Task: estimate the AM05 result for cubic Ba₂UCoS₆ [Fm3̄m, #225].
Answer: near-Fermi-level density of states (DOS, window half-width ≈ 0.2 eV) 0.834 states/eV per atom, spin polarization near the Fermi level 94.91 % and largest local magnetic moment (spin contribution) 0.601 Bohr magnetons

Task: estimate the r²SCAN result for tetragonal Ta₄ZrFe₅ [P4/mmm, #123] (6 GPa).
Answer: near-Fermi-level density of states (DOS, window half-width ≈ 0.2 eV) 0.598 states/eV per atom, spin polarization near the Fermi level 57.82 %, GH 86.96 GPa, VRH Young's modulus 230.2 GPa, C11 353.4 GPa and C12 152.2 GPa

Q: What does GGA-PBEsol give for orthorhombic PtCo₃B₂ [Fmm2, #42] (at the lattice parameters of NiCo₃B₂)?
A: The near-Fermi-level density of states (DOS, window half-width ≈ 0.2 eV) is 0.988 states/eV per atom, the spin polarization near the Fermi level is -42.33 % and the largest local magnetic moment (spin contribution) is 0.594 Bohr magnetons.

Task: estimate the HSE06 result for orthorhombic Nb₈Fe [Fmmm, #69] (4 GPa).
Answer: near-Fermi-level density of states (DOS, window half-width ≈ 0.2 eV) 0.763 states/eV per atom

Task: estimate the v2-sregTM result for hexagonal Zr₂NiSbP [P6₃/mmc, #194] ((0001) in-plane biaxial strain of +3.6%, no out-of-plane cell relaxation).
Answer: near-Fermi-level density of states (DOS, window half-width ≈ 0.2 eV) 0.609 states/eV per atom

Q: What does HSE06 give for orthorhombic Au₂Ag₂Sn₃ [Amm2, #38]?
A: The near-Fermi-level density of states (DOS, window half-width ≈ 0.2 eV) is 0.297 states/eV per atom.

Task: estimate the r²SCAN+SOC result for orthorhombic TiNb₂ [Cmcm, #63] ((100) in-plane biaxial strain of +2%, no out-of-plane cell relaxation).
Answer: near-Fermi-level density of states (DOS, window half-width ≈ 0.2 eV) 1.489 states/eV per atom

Task: estimate the rVV10 result for orthorhombic V₂Cr₂Al₅ [Immm, #71] ((001)-plane biaxial strain: -1%).
Answer: near-Fermi-level density of states (DOS, window half-width ≈ 0.2 eV) 0.811 states/eV per atom, spin polarization near the Fermi level 4.11 %, largest local magnetic moment (spin contribution) 1.036 Bohr magnetons, E_strained − E_unstrained 2.428 meV per atom and average in-plane stress (tensile positive) -2.840 GPa

Q: What does BEEF-vdW give for NbSn2S2Se4 [P3m1]?
A: The near-Fermi-level density of states (DOS, window half-width ≈ 0.2 eV) is 0.631 states/eV per atom.

Q: What does PBEsol+SOC give for orthorhombic CaEuFe₄Si₄ [Cmmm, #65] ((010)-plane biaxial strain: -3%) (remark: doubtful: the average over energy may be far from the value at the Fermi level itself, and can even change the other way)?
A: The near-Fermi-level density of states (DOS, window half-width ≈ 0.2 eV) is 1.307 states/eV per atom.

Q: What does GGA-PBEsol give for tetragonal Ni₃Au₄ [I4/mmm, #139] (-1.2% [100] uniaxial strain)?
A: The near-Fermi-level density of states (DOS, window half-width ≈ 0.2 eV) is 0.964 states/eV per atom, the spin polarization near the Fermi level is -40.44 %, the largest local magnetic moment (spin contribution) is 0.500 Bohr magnetons, the E_strained − E_unstrained is 0.249 meV per atom and the uniaxial stress σ (positive in tension) is -0.509 GPa.

Q: What does revTPSS give for cubic HgSnBi₂ [Fm3̄m, #225] (4.5 GPa) (remark: doubtful)?
A: The near-Fermi-level density of states (DOS, window half-width ≈ 0.2 eV) is 0.631 states/eV per atom and the average electron speed at the Fermi level is 8.641 10⁵ m/s.

Q: What does r²SCAN give for monoclinic TiTa₂Nb₄ [C2/m, #12] (at the lattice parameters of TiTa₂W₄)?
A: The near-Fermi-level density of states (DOS, window half-width ≈ 0.2 eV) is 1.385 states/eV per atom.

Q: What does r²SCAN give for tetragonal Co₂IrNi [P4/mmm, #123]?
A: The near-Fermi-level density of states (DOS, window half-width ≈ 0.2 eV) is 0.740 states/eV per atom, the average electron speed at the Fermi level is 3.717 10⁵ m/s, the spin polarization near the Fermi level is -43.42 % and the largest local magnetic moment (spin contribution) is 2.125 Bohr magnetons.

Task: estimate the v2-sregTM result for monoclinic Rh₄Ni₃ [Cm, #8].
Answer: near-Fermi-level density of states (DOS, window half-width ≈ 0.2 eV) 1.295 states/eV per atom, spin polarization near the Fermi level -14.93 % and largest local magnetic moment (spin contribution) 0.736 Bohr magnetons

Q: What does HSE06 give for trigonal Sn₂ZrS₄Te₂ [P3̄m1, #164] (6 GPa)?
A: The near-Fermi-level density of states (DOS, window half-width ≈ 0.2 eV) is 0.190 states/eV per atom.

Task: estimate the GGA-PBEsol result for cubic MnCo [Pm3̄m, #221].
Answer: near-Fermi-level density of states (DOS, window half-width ≈ 0.2 eV) 0.900 states/eV per atom, average electron speed at the Fermi level 3.222 10⁵ m/s, spin polarization near the Fermi level 81.13 %, largest local magnetic moment (spin contribution) 2.732 Bohr magnetons, E_MCA (positive: easy axis, negative: easy plane) 0.000 meV per atom and MAE density (easy axis if positive) 0.000 MJ/m³

Q: What does r²SCAN give for monoclinic Fe₂Pt₂PdMn₂Ni [C2/m, #12]?
A: The near-Fermi-level density of states (DOS, window half-width ≈ 0.2 eV) is 0.488 states/eV per atom, the spin polarization near the Fermi level is -48.41 %, the GH is 70.84 GPa, the VRH Young's modulus is 187.5 GPa, the largest local magnetic moment (spin contribution) is 4.023 Bohr magnetons and the ν (Hill average) is 0.324.

Task: estimate the LDA result for AlAg3 [Pm-3m].
Answer: near-Fermi-level density of states (DOS, window half-width ≈ 0.2 eV) 0.285 states/eV per atom and average electron speed at the Fermi level 12.18 10⁵ m/s

Q: What does GGA-PBEsol give for Cu4Zn3 [Immm] (at 2.5 GPa)?
A: The near-Fermi-level density of states (DOS, window half-width ≈ 0.2 eV) is 0.264 states/eV per atom.

Q: What does GGA-PBEsol give for orthorhombic La₂Pt₂SiGe₃ [Amm2, #38] (+3% strain along the [001] axis, no transverse cell relaxation)?
A: The near-Fermi-level density of states (DOS, window half-width ≈ 0.2 eV) is 0.369 states/eV per atom and the uniaxial stress σ (positive in tension) is 4.940 GPa.

Q: What does PBEsol+SOC give for tetragonal Sr₂IrCoSi₂ [P4̄m2, #115]?
A: The near-Fermi-level density of states (DOS, window half-width ≈ 0.2 eV) is 0.537 states/eV per atom.

Task: estimate the WC result for tetragonal Co₂Ni₃ [I4/mmm, #139].
Answer: near-Fermi-level density of states (DOS, window half-width ≈ 0.2 eV) 0.984 states/eV per atom, spin polarization near the Fermi level -70.16 % and largest local magnetic moment (spin contribution) 1.765 Bohr magnetons

Q: What does TM give for hexagonal GeSe [P6₃/mmc, #194]?
A: The near-Fermi-level density of states (DOS, window half-width ≈ 0.2 eV) is 0.170 states/eV per atom and the average electron speed at the Fermi level is 6.167 10⁵ m/s.

Task: estimate the r²SCAN result for Heusler TiNi₂Al.
Answer: near-Fermi-level density of states (DOS, window half-width ≈ 0.2 eV) 0.815 states/eV per atom and average electron speed at the Fermi level 3.240 10⁵ m/s

Task: estimate the r²SCAN result for Mn2Ir2Co2GaSi [P-4m2].
Answer: near-Fermi-level density of states (DOS, window half-width ≈ 0.2 eV) 0.344 states/eV per atom, spin polarization near the Fermi level 67.88 %, largest local magnetic moment (spin contribution) 3.520 Bohr magnetons and orbital moment of the most magnetic element 0.061 Bohr magnetons

Q: What does GGA-PBEsol give for GdCu2 [Imma]?
A: The near-Fermi-level density of states (DOS, window half-width ≈ 0.2 eV) is 0.709 states/eV per atom, the spin polarization near the Fermi level is -13.71 % and the largest local magnetic moment (spin contribution) is 7.025 Bohr magnetons.

Q: What does LDA give for Sr2Ag2PSb [P-6m2]?
A: The near-Fermi-level density of states (DOS, window half-width ≈ 0.2 eV) is 0.039 states/eV per atom.

Task: estimate the r²SCAN+rVV10 result for Sc2FeVO6 [R3].
Answer: near-Fermi-level density of states (DOS, window half-width ≈ 0.2 eV) 0.594 states/eV per atom, spin polarization near the Fermi level 16.80 % and largest local magnetic moment (spin contribution) 3.708 Bohr magnetons

Q: What does HSE06 give for Nb3GaN [Cmcm] (-1.6% biaxial strain in the (001) plane)?
A: The near-Fermi-level density of states (DOS, window half-width ≈ 0.2 eV) is 0.399 states/eV per atom, the E_strained − E_unstrained is 9.728 meV per atom and the average in-plane stress (tensile positive) is -6.941 GPa.

Task: estimate the HSE06 result for Ta3PdAu2 [P4/mmm] (on the lattice of Ta3PdPt2).
Answer: near-Fermi-level density of states (DOS, window half-width ≈ 0.2 eV) 0.473 states/eV per atom

Task: estimate the LDA result for rhombohedral NaOsBr₆ [R3̄m, #166] (1 GPa).
Answer: near-Fermi-level density of states (DOS, window half-width ≈ 0.2 eV) 0.969 states/eV per atom, spin polarization near the Fermi level 10.01 % and largest local magnetic moment (spin contribution) 0.990 Bohr magnetons